Computed values

gas-phase silylation reaction BBr<sub>3</sub> + Si<sub>2</sub>Cl<sub>6</sub> → BBr<sub>2</sub>SiCl<sub>3</sub> + SiBrCl<sub>3</sub> by PW6B95-D3(BJ)//ωB97X-D3(BJ) (remark: not checked against measurements) -> ΔH<sub>rxn</sub> at 298 K -8.7 kJ/mol
homogeneous gas reaction in which TiF<sub>4</sub> and GeH<sub>4</sub> swap ligands to yield TiHF<sub>3</sub> and GeH<sub>3</sub>F by CCSD(T)//ωB97X-D3(BJ) (remark: not checked against measurements) -> ΔH<sub>rxn</sub> at 298 K 143.6 kJ/mol
protolysis reaction HfI<sub>4</sub>(g) + CH<sub>3</sub>C(O)OH(g) → Hf(CH<sub>3</sub>C(O)O)I3(g) + HI(g) by CCSD(T)//ωB97X-D3(BJ) (remark: the same calculation in ωB97M-V missed its lab check on transition metals' reaction enthalpies) -> ΔH<sub>rxn</sub> at 298 K -29.5 kJ/mol
gas-phase reaction SiH(CH<sub>3</sub>)(NH<sub>2</sub>)<sub>2</sub> + NH<sub>3</sub> → SiH(NH<sub>2</sub>)<sub>3</sub> + CH<sub>4</sub> by CCSD(T)//ωB97X-D3(BJ) -> ΔH<sub>rxn</sub> at 298 K -70.5 kJ/mol
homogeneous gas reaction in which NbF<sub>5</sub> and In(CH<sub>3</sub>)<sub>3</sub> swap ligands to yield Nb(CH<sub>3</sub>)F<sub>4</sub> and In(CH<sub>3</sub>)<sub>2</sub>F by PW6B95-D3(BJ)//ωB97X-D3(BJ) (remark: not checked against measurements) -> ΔH<sub>rxn</sub> at 298 K 33.9 kJ/mol
gas-phase silylation reaction MoF<sub>6</sub> + Si<sub>2</sub>Cl<sub>6</sub> → Mo(SiCl<sub>3</sub>)F<sub>5</sub> + SiCl<sub>3</sub>F by ωB97M-V//ωB97X-D3(BJ) (remark: not checked against measurements) -> ΔH<sub>rxn</sub> at 298 K -67.7 kJ/mol, reaction free energy ΔG at 100 °C and 1 bar -76.1 kJ/mol, reaction free energy ΔG at 200 °C and 1 bar -78.6 kJ/mol, reaction free energy ΔG at 300 °C and 1 bar -81.2 kJ/mol, reaction free energy ΔG at 400 °C and 1 bar -83.8 kJ/mol
gas-phase oxidative addition of SiHCl3 to RhCl(PF3) to form RhH(SiCl3)Cl(PF3) by r²SCAN-D4//ωB97X-D3(BJ) (remark: the same calculation in ωB97M-V missed its lab check on transition metals' reaction enthalpies) -> ΔH<sub>rxn</sub> at 298 K -219.8 kJ/mol
the gas-phase abstraction Ir(Me-amd)(CO)2 + H → Ir(CH3NC(CH2)NCH3)(CO)2 + H2, Me-amd: N,N'-dimethylacetamidinate by ωB97M-V//ωB97X-D3(BJ) (remark: this method missed its lab check on transition metals' reaction enthalpies) -> ΔH<sub>rxn</sub> at 298 K -28.3 kJ/mol, reaction free energy ΔG at 100 °C and 1 bar -33.8 kJ/mol, reaction free energy ΔG at 200 °C and 1 bar -35.9 kJ/mol, reaction free energy ΔG at 300 °C and 1 bar -38.3 kJ/mol, reaction free energy ΔG at 400 °C and 1 bar -40.8 kJ/mol
gas-phase reaction between Nb(CH<sub>3</sub>)<sub>3</sub>Cl<sub>2</sub> and SiCl<sub>3</sub> yielding Nb(CH<sub>3</sub>)<sub>3</sub>Cl and SiCl<sub>4</sub> by abstraction by PBE0-D3(BJ)//ωB97X-D3(BJ) (remark: the same calculation in ωB97M-V missed its lab check on transition metals' reaction enthalpies) -> ΔH<sub>rxn</sub> at 298 K -74.4 kJ/mol
gas-phase ligand exchange W((CH3)3CN)2(N(CH3)2)2 + BH3 → WH((CH3)3CN)2(N(CH3)2) + BH2N(CH3)2 by PBE0-D3(BJ)//ωB97X-D3(BJ) (remark: not checked against measurements) -> ΔH<sub>rxn</sub> at 298 K -105.0 kJ/mol
gas-phase reaction Ga(C<sub>2</sub>H<sub>5</sub>)<sub>2</sub>(OH) + H<sub>2</sub>O → Ga(C<sub>2</sub>H<sub>5</sub>)(OH)<sub>2</sub> + C<sub>2</sub>H<sub>6</sub> by PW6B95-D3(BJ)//ωB97X-D3(BJ) -> ΔH<sub>rxn</sub> at 298 K -85.1 kJ/mol
the gas-phase protolysis B(CH3)2(OCH3) + CH3OH → B(CH3)(OCH3)2 + CH4 by r²SCAN-D4//ωB97X-D3(BJ) -> ΔH<sub>rxn</sub> at 298 K -139.3 kJ/mol
gas-phase abstraction Cu(hfac)(vtms) + CH3 → Cu(Si(CH2)(CH3)2(CHCH2))(hfac) + CH4, hfac: hexafluoroacetylacetonate, vtms: vinyltrimethylsilane, SiC5H12 by r²SCAN-D4//ωB97X-D3(BJ) (remark: the same calculation in ωB97M-V missed its lab check on transition metals' reaction enthalpies) -> ΔH<sub>rxn</sub> at 298 K -7.3 kJ/mol
gas-phase reaction Zr(N(CH3)2)4 + Si(NH2)4 → Zr(N(CH3)2)3(NH2) + Si(NH2)3(N(CH3)2), second reactant: a molecular model of an amino group; surface modeled: silicon nitride by PW6B95-D3(BJ)//ωB97X-D3(BJ) (remark: not checked against measurements) -> ΔH<sub>rxn</sub> at 298 K 9.8 kJ/mol
the gas-phase insertion HfCl4 + SiHCl → Hf(SiHCl2)Cl3 by CCSD(T)//ωB97X-D3(BJ) (remark: the same calculation in ωB97M-V missed its lab check on transition metals' reaction enthalpies; the bond is only partly broken in the product) -> ΔH<sub>rxn</sub> at 298 K -82.4 kJ/mol
homogeneous gas reaction in which RhCl(CO)<sub>2</sub> and BBr<sub>3</sub> swap ligands to yield RhBr(CO)<sub>2</sub> and BBr<sub>2</sub>Cl by r²SCAN-D4//ωB97X-D3(BJ) (remark: not checked against measurements) -> ΔH<sub>rxn</sub> at 298 K -27.9 kJ/mol
the gas-phase reaction Hf(CH3O)(MeCp)2(CH3) + cyclo[OSiH2OSiH2] → Hf(OSiH2OSiH2(cyclo[C(CH3)CHCHCHCH]))(CH3O)(MeCp)(CH3), second reactant: a molecular model of a siloxane ring of two Si; surface modeled: silica by ωB97M-V//ωB97X-D3(BJ) (remark: not checked against measurements) -> ΔH<sub>rxn</sub> at 298 K -69.7 kJ/mol, reaction free energy ΔG at 100 °C and 1 bar -16.7 kJ/mol, reaction free energy ΔG at 200 °C and 1 bar -0.6 kJ/mol, reaction free energy ΔG at 300 °C and 1 bar 15.5 kJ/mol, reaction free energy ΔG at 400 °C and 1 bar 31.8 kJ/mol
the gas-phase abstraction Mo((CH3)3CN)2(N(CH3)2)2 + OH → Mo((CH3)3CN)2(CH3NCH2)(N(CH3)2) + H2O by PBE0-D3(BJ)//ωB97X-D3(BJ) (remark: the same calculation in ωB97M-V missed its lab check on transition metals' reaction enthalpies) -> ΔH<sub>rxn</sub> at 298 K -124.2 kJ/mol
the gas-phase silylation Ir(Me-amd)(CO)2 + Si2H6 → Ir(SiH3)(CO)2 + SiH3N(C(CH3)(NCH3))(CH3), Me-amd: N,N'-dimethylacetamidinate by ωB97M-V//ωB97X-D3(BJ) (remark: not checked against measurements) -> ΔH<sub>rxn</sub> at 298 K 59.9 kJ/mol, reaction free energy ΔG at 100 °C and 1 bar 51.9 kJ/mol, reaction free energy ΔG at 200 °C and 1 bar 49.3 kJ/mol, reaction free energy ΔG at 300 °C and 1 bar 46.8 kJ/mol, reaction free energy ΔG at 400 °C and 1 bar 44.2 kJ/mol
the gas-phase reaction CoCp(CO)2 + SiF(OSiH3)3 → CoF(CO)2 + Si(OSiH3)3(cyclo[CHCHCHCHCH]), second reactant: a molecular model of a fluoride; surface modeled: silica by r²SCAN-D4//ωB97X-D3(BJ) (remark: not checked against measurements) -> ΔH<sub>rxn</sub> at 298 K 264.7 kJ/mol
homogeneous gas reaction in which TiH<sub>3</sub>Br and AlH<sub>3</sub> swap ligands to yield TiH<sub>4</sub> and AlH<sub>2</sub>Br by PW6B95-D3(BJ)//ωB97X-D3(BJ) (remark: not checked against measurements) -> ΔH<sub>rxn</sub> at 298 K 51.9 kJ/mol
gas-phase ligand exchange TaH3Cp2 + Zn(C2H5)2 → TaH2(C2H5)Cp2 + ZnH(C2H5) by r²SCAN-D4//ωB97X-D3(BJ) (remark: not checked against measurements) -> ΔH<sub>rxn</sub> at 298 K 43.5 kJ/mol
gas-phase reaction WHF<sub>5</sub> + H<sub>2</sub> → WH<sub>2</sub>F<sub>4</sub> + HF by r²SCAN-D4//ωB97X-D3(BJ) (remark: the same calculation in ωB97M-V missed its lab check on transition metals' reaction enthalpies) -> ΔH<sub>rxn</sub> at 298 K 99.8 kJ/mol
the gas-phase ligand exchange MoO2I2 + TiCl4 → MoO2ClI + TiCl3I by PW6B95-D3(BJ)//ωB97X-D3(BJ) (remark: not checked against measurements) -> ΔH<sub>rxn</sub> at 298 K 11.5 kJ/mol
homogeneous gas reaction in which Co(CH<sub>2</sub>CHCH<sub>2</sub>)(CO)<sub>3</sub> and AlI<sub>3</sub> swap ligands to yield CoI(CO)<sub>3</sub> and Al(CH<sub>2</sub>CHCH<sub>2</sub>)I<sub>2</sub> by PBE0-D3(BJ)//ωB97X-D3(BJ) (remark: not checked against measurements) -> ΔH<sub>rxn</sub> at 298 K 32.1 kJ/mol
gas-phase reaction Pt(CH<sub>3</sub>)<sub>2</sub>(CO)<sub>2</sub> + N<sub>2</sub>H<sub>4</sub> → Pt(NH<sub>2</sub>NH)(CH<sub>3</sub>)(CO)<sub>2</sub> + CH<sub>4</sub> by PW6B95-D3(BJ)//ωB97X-D3(BJ) (remark: the same calculation in ωB97M-V missed its lab check on transition metals' reaction enthalpies) -> ΔH<sub>rxn</sub> at 298 K -26.5 kJ/mol
gas-phase reaction MoHF<sub>5</sub> + H<sub>2</sub> → MoH<sub>2</sub>F<sub>4</sub> + HF by PW6B95-D3(BJ)//ωB97X-D3(BJ) (remark: the same calculation in ωB97M-V missed its lab check on transition metals' reaction enthalpies; a species has a lower, rearranged form) -> ΔH<sub>rxn</sub> at 298 K 43.5 kJ/mol
the gas-phase protolysis SiF(OH)3 + H2O → Si(OH)4 + HF by r²SCAN-D4//ωB97X-D3(BJ) -> ΔH<sub>rxn</sub> at 298 K 41.1 kJ/mol
the gas-phase addition RuO4 + SiCl(CH3)3 → RuO3(Si(CH3)3(O))Cl by r²SCAN-D4//ωB97X-D3(BJ) (remark: not checked against measurements; a species has a lower, rearranged form; a ground state's spin is unsure) -> ΔH<sub>rxn</sub> at 298 K 72.2 kJ/mol
the gas-phase ligand exchange TaCp(CO)4 + AlH3 → TaH(CO)4 + AlH2Cp by ωB97M-V//ωB97X-D3(BJ) (remark: not checked against measurements) -> ΔH<sub>rxn</sub> at 298 K 232.9 kJ/mol, reaction free energy ΔG at 100 °C and 1 bar 218.4 kJ/mol, reaction free energy ΔG at 200 °C and 1 bar 213.6 kJ/mol, reaction free energy ΔG at 300 °C and 1 bar 208.6 kJ/mol, reaction free energy ΔG at 400 °C and 1 bar 203.4 kJ/mol
gas-phase oxidative addition Rh(MeC(NMe)2)(CO)<sub>2</sub> + N<sub>2</sub>H<sub>4</sub> → Rh(MeC(NMe)2)(NH<sub>2</sub>)<sub>2</sub>(CO)<sub>2</sub>, Me-amd: N,N'-dimethylacetamidinate by PBE0-D3(BJ)//ωB97X-D3(BJ) (remark: the same calculation in ωB97M-V missed its lab check on transition metals' reaction enthalpies) -> ΔH<sub>rxn</sub> at 298 K 22.1 kJ/mol
the gas-phase protolysis AlF2I + HI → AlFI2 + HF by CCSD(T)//ωB97X-D3(BJ) -> ΔH<sub>rxn</sub> at 298 K 36.6 kJ/mol